Simulation summary

monoclinic Li2SO4, -0.75% [010] uniaxial strain
functional: r2SCAN
remark: doubtful
reciprocal of the direction-averaged inverse hole effective mass: 6.328 m_e

FeNbO3F2 (space group Cmcm)
functional: PBE+U
atomic volume: 13.6 Å³ per atom